Simulation summary

- InLa2Ge2(301) [No. 127]: r²SCAN+rVV10 E_vac − E_F 3.39 eV
- LiBa2Mg2Al5N8 [P-1]: HSE06 calculated direct gap E_g^dir 3.75 eV, calculated SOC-corrected band gap 3.60 eV, energy above the lowest-energy combination of other phases 12 meV atom⁻¹
- ScS [P63/mmc]: PBEsol net spin moment 0.00 μ_B/atom
- Au17InAl18S36 [Amm2]: B3LYP formation energy from the elements -0.93 eV per atom
- CrB6O12 [No. 148]: r²SCAN+rVV10 D_calc 2.38 g/cm³, energy above the lowest-energy combination of other phases 191 meV atom⁻¹, cohesive energy of the solid 6.19 eV per atom
- TaTiHf4Sc2N10 [No. 8]: r2SCAN D_calc 9.32 g/cm³, cohesive energy of the solid 7.04 eV per atom, density of states at the Fermi level 0.055 per eV per atom
- Ga6CdMg16PbAg8S32 [No. 111]: HSE06 net spin moment 0.00 μ_B/atom
- Sn4LiSe8(22-3) [No. 12]: r2SCAN E_vac − E_F 5.00 eV
- CuReCl4 [P63/mmc]: r²SCAN+rVV10 formation energy from the elements -0.76 eV per atom
- GeS2 [No. 14]: HSE06 calculated direct gap E_g^dir 3.52 eV, calculated SOC-corrected band gap 3.52 eV, D_calc 2.42 g/cm³, energy above the lowest-energy combination of other phases -127 meV atom⁻¹; vs experiment: GeS2 (amorphous, glass): optical gap = 3.2 eV (approximate); GeS2 (phase not stated): density = 3.01 g/cm³
- HfGeSi(021) [No. 63], slab: large: r2SCAN meta-GGA (r2SCAN) adsorption energy for *H -0.53 eV
- Al2Mn4Bi2PbCaO16(100) [No. 6]: r²SCAN+U+rVV10 γ_surf 0.35 J/m^2
- GeTa2MoO7(AsO4)2 [P2/c]: r²SCAN+D4 formation energy from the elements -2.11 eV per atom
- MoW2Ta [No. 1]: r2SCAN calculated electronic band gap 0.00 eV
- ordered Y2Te0.5S2.5 [No. 5]: r²SCAN+rVV10 D_calc 4.01 g/cm³, energy above the lowest-energy combination of other phases 68 meV atom⁻¹, cohesive energy of the solid 5.76 eV per atom
- Ta2SrO6 [No. 60]: HSE06 calculated direct gap E_g^dir 6.06 eV, D_calc 7.45 g/cm³, energy above the lowest-energy combination of other phases 39 meV atom⁻¹; vs experiment: Ta2SrO6 (orthorhombic, Pnma): band gap = 4.4 eV